Formula, Symmetry, System, observed, Functional, Remark, Result
Li2CdSi, P-6m2, -, -, DFT-r2SCAN, -, density of electronic states g(E) within roughly 0.2 eV on either side of the Fermi level 0.460 states/eV per atom; average Fermi velocity 8.082 10⁵ m/s
TiVSnS6, -, "2D slab, strained -1% along both in-plane axes", -, DFT-PBEsol, -, density of electronic states g(E) within roughly 0.2 eV on either side of the Fermi level 0.434 states/eV per atom; E(ε) − E(0) 1.800 meV/atom; average in-plane stress (tensile positive) -0.869 N/m
Sc2AlP3, #187, -, -, DFT-PBE, -, density of electronic states g(E) within roughly 0.2 eV on either side of the Fermi level 0.181 states/eV per atom
Pb2FeNbO6, #123, biaxially strained by +0.75% in the (100) plane, "unstrained PbFe0.5Nb0.5O3 (alloy, rhombohedral perovskite, R3): ordered moment = 0.8 μB (polycrystal, for Fe, 77 K, neutron diffraction)", DFT-PBEsol, -, "density of electronic states g(E) within roughly 0.2 eV on either side of the Fermi level 0.315 states/eV per atom; spin polarization P close to the Fermi level -47.30 %; largest atomic spin magnetic moment 3.069 μ_B; E(ε) − E(0) 0.887 meV/atom; average in-plane normal stress (+ tensile, − compressive) 1.709 GPa"
PtPdSi, #216, constrained to the PtNiSi lattice, -, WC, -, density of electronic states g(E) within roughly 0.2 eV on either side of the Fermi level 0.425 states/eV per atom; average Fermi velocity 6.626 10⁵ m/s
Cd2Sn2Se3S, #139, at 1 GPa, -, DFT (LDA), -, density of electronic states g(E) within roughly 0.2 eV on either side of the Fermi level 0.195 states/eV per atom
PdPt3SiGe3, #6, biaxially strained by -1.6% in the (010) plane, -, DFT-r2SCAN, -, density of electronic states g(E) within roughly 0.2 eV on either side of the Fermi level 0.220 states/eV per atom
SnPtSe4, #164, constrained to the VPtSe4 lattice, -, PBE+D3(BJ), -, density of electronic states g(E) within roughly 0.2 eV on either side of the Fermi level 0.207 states/eV per atom
WMoCuAl5, P4/mmm, "+1.6% biaxial strain in the (001) plane, other dimensions held", -, revTPSS, doubtful, density of electronic states g(E) within roughly 0.2 eV on either side of the Fermi level 0.129 states/eV per atom
SnSi2Ge3, #156, "(0001) biaxial strain, ε∥ = +1%, ε⊥ = 0", -, DFT-PBEsol, -, "density of electronic states g(E) within roughly 0.2 eV on either side of the Fermi level 0.045 states/eV per atom; E(ε) − E(0) 2.295 meV/atom; average in-plane normal stress (+ tensile, − compressive) 1.620 GPa"
HgCoOSe, #156, -, -, DFT-PBEsol, not the ground state, density of electronic states g(E) within roughly 0.2 eV on either side of the Fermi level 0.783 states/eV per atom; average Fermi velocity 3.806 10⁵ m/s; spin polarization P close to the Fermi level 4.54 %
Ge9C, #44, -, -, GFN1-xTB (tight binding), -, density of electronic states g(E) within roughly 0.2 eV on either side of the Fermi level 0.049 states/eV per atom